Simulation summary

At the optB88-vdW//r²SCAN+rVV10 level, the reaction O-H* + Hf(MeCp)2Me(OMe) → O-Hf(MeCp)2Me* + MeOH (Hf(MeCp)2Me(OMe) = methoxo(methyl)bis(methylcyclopentadienyl)hafnium) at a full inhibitor layer of ethanol (bound by EtOH + OH* → C2H5O* + H2O; 5.9 per nm²), less one molecule per cell, on amorphous HfO2 with 6.7 OH per 100 Å² of surface (1.19 nm² cell) (remark: not checked against measurements; a spectator ligand has slipped on or left its metal; one patch of a glass that a learned potential made) shows a transition-state energy (relative to the separated reactants) of 1.60 eV, an activation barrier (from the adsorbed state) of 2.83 eV, a shift of the transition-state energy by the inhibitor (inhibited less uninhibited surface, each at its best site) of 2.36 eV, a reaction energy (from the separated reactants to the adsorbed products) of 1.58 eV and a reaction energy (from the separated reactants to the separated products) of 1.84 eV. At the r²SCAN+rVV10 level, the reaction HfCl4 → HfCl3* + Cl* at a full inhibitor layer of (dimethylamino)dimethyl(octyl)silane (bound by SiMe2(nOct)(NMe2) → SiC12H28N* + ½ H2; 1.9 per nm²), less one molecule per cell, on bare Ru(0001) surface (1.57 nm² cell) (remark: not checked against measurements; the inhibitors move aside, over an unknown barrier; the reference layer relaxed to a lower form; the top may be a constrained point on the way into the layer) shows a transition-state energy (relative to the separated reactants) of -0.72 eV and a shift of the transition-state energy by the inhibitor (inhibited less uninhibited surface, each at its best site) of 2.10 eV. According to r²SCAN+rVV10, the reaction [C2H3O2]* + CoCp(CO)2 → [C2H3O2]Co(C5H5)(CO)* + CO (CoCp(CO)2 = dicarbonyl(cyclopentadienyl)cobalt) at a full inhibitor layer of acetic acid (bound by AcOH + OH* → C2H3O2* + H2O; 3.4 per nm²), less one molecule per cell, on amorphous SiO2 with 4.1 OH per 100 Å² of surface (1.45 nm² cell) (remark: not checked against measurements; an unconfirmed saddle; one patch of a glass that a learned potential made; the slab has a lower form) has a transition-state energy (relative to the separated reactants) of 1.24 eV and an activation barrier (from the adsorbed state) of 1.93 eV. According to r²SCAN+rVV10, the reaction O-H* + Ru(tmm)(CO)3 → O-Ru(CO)3(tmm·H)* (Ru(tmm)(CO)3 = tricarbonyl(trimethylenemethane)ruthenium) at a full inhibitor layer of 3-hexyne (bound by hexyne + H* → C6H11*; 3.1 per nm²), less one molecule per cell, on O-terminated TiN(111) with 1 ML O on the sites of the next N layer and H on 1/3 of the O atoms (1.62 nm² cell) (remark: not checked against measurements; from a constrained structure, not a true saddle) has a transition-state energy (relative to the separated reactants) of 2.63 eV, an activation barrier (from the adsorbed state) of 3.16 eV and a shift of the transition-state energy by the inhibitor (inhibited less uninhibited surface, each at its best site) of 1.78 eV. At the rev-vdW-DF2//r²SCAN+rVV10 level, the reaction [C4H9S]* + Al(iBu)3 → iBu* + [C4H9S]Al(iBu)2 (Al(iBu)3 = triisobutylaluminium) at a full inhibitor layer of butanethiol (bound by BuSH → C4H9S* + ½ H2; 6.1 per nm²), less one molecule per cell, on bare W(110) surface (1.48 nm² cell) (remark: not checked against measurements; from a constrained structure, not a true saddle; the reference layer relaxed to a lower form) shows a transition-state energy (relative to the separated reactants) of 4.10 eV and an activation barrier (from the adsorbed state) of 4.75 eV. According to r²SCAN+rVV10, the reaction Ru(EtCp)2 → C14H17Ru* + H* (by C-H scission; Ru(EtCp)2 = bis(ethylcyclopentadienyl)ruthenium) at a full inhibitor layer of p-toluidine (bound by toluidine → C7H8N* + ½ H2; 4.0 per nm²) on bare Cu(111) surface (1.48 nm² cell) (remark: not checked against measurements) has a transition-state energy (relative to the separated reactants) of 2.07 eV, an activation barrier (from the adsorbed state) of 2.70 eV, a shift of the transition-state energy by the inhibitor (inhibited less uninhibited surface, each at its best site) of 2.11 eV and a reaction energy (from the separated reactants to the adsorbed products) of 1.31 eV. According to rev-vdW-DF2//r²SCAN+rVV10, the reaction O-[C4H12NSi]* + HfCl4 → O-HfCl3* + [C4H12NSi]Cl at a full inhibitor layer of bis(dimethylamino)dimethylsilane (bound by SiMe2(NMe2)2 + H* → SiC4H12N* + C2H7N; 2.0 per nm²), less one molecule per cell, on amorphous MoO3 with 4.1 OH/nm² (model of the native oxide on Mo) (1.46 nm² cell) (remark: not checked against measurements; a surface atom is drawn up, over an unknown barrier; from a constrained structure, not a true saddle; one patch of a glass that a learned potential made; the reference layer relaxed to a lower form) has a transition-state energy (relative to the separated reactants) of 0.73 eV and an activation barrier (from the adsorbed state) of 1.73 eV. According to r²SCAN+rVV10, the reaction Al(iBu)3 → C12H26Al* + H* (by C-H scission; Al(iBu)3 = triisobutylaluminium) at a full inhibitor layer of butanethiol (bound by BuSH → C4H9S* + ½ H2; 5.9 per nm²), less one molecule per cell, on bare Mo(110) surface (1.54 nm² cell) (remark: not checked against measurements; an unconfirmed saddle) has a transition-state energy (relative to the separated reactants) of 0.73 eV, an activation barrier (from the adsorbed state) of 1.38 eV and a shift of the transition-state energy by the inhibitor (inhibited less uninhibited surface, each at its best site) of 3.29 eV. At the optB88-vdW//r²SCAN+rVV10 level, the reaction SiH3Cl → SiH3* + Cl* (with one of the surface's OH pulled off it and onto the Si in the product's settled form, so that the unit has no bond to the surface) on amorphous Al2O3 with 7.2 OH per 100 Å² of surface (1.11 nm² cell) (remark: r2SCAN+rVV10 missed its lab check on barriers; a lower path may exist; one patch of a glass that a learned potential made; the slab has a lower form) shows a transition-state energy (relative to the separated reactants) of 0.21 eV.